Simulation summary

* Au₂As₂SeS (Pc): LDA (remark: doubtful: it includes the strain energy of another functional's geometry) ΔEf 0.0 eV atom⁻¹
* Rh₂CoTe₄, thin (001)-oriented layer, ~12 Å thick, indexed on the ordered crystal's axes, outermost Te replaced by S: r2SCAN density of states within about 0.2 eV of the Fermi energy 0.683 states/eV per atom
* Pd₄La₂P₃(100) surface (I4̄m2), 6.2 Å thick film: r²SCAN+SOC vacuum work function 3.9 eV
* InZr₄Sc (C2/m): BEEF-vdW density of states within about 0.4 eV of the Fermi energy 1.183 states/eV per atom